| Crystal | Theory | Interface separation energy [J m-2] | d$_{min}$ (film–substrate) [Å] | Dipole potential step across the interface [eV] |
|---|---|---|---|---|
| P42/mnm MgF2(110) on Cmc21 BaZnF4(010) | r²SCAN+rVV10 | 0.646 | 2.05 | 2.37 |